First-principles data

crystal & space group & functional & density of states within about 0.4 eV of the Fermi energy [states/eV per atom] \\
\hline
tetragonal MgTi11Si8 & P4/m & PBE & 0.749 \\
orthorhombic Au3AgCu4Sn4 & Amm2 & PBE & 0.317 \\